| compound | symmetry | system | method | remark | E_form [eV per atom] |
|---|---|---|---|---|---|
| CoZn3 | I4/mmm | - | r2SCAN | doubtful: it includes the strain energy of another functional's geometry | 0.03 |
| ordered Sn3Te0.5Se0.5 | Pmmm | 1/1 superlattice | SevenNet-0 (machine-learned potential) | - | -0.17 |
| TaNbMo6 | P4/mmm | 1 + 1 superlattice | r2SCAN | - | -0.11 |
| BiCsTe2 | R3m | - | PBEsol+D3(BJ) | doubtful: it includes the strain energy of another functional's geometry | -0.65 |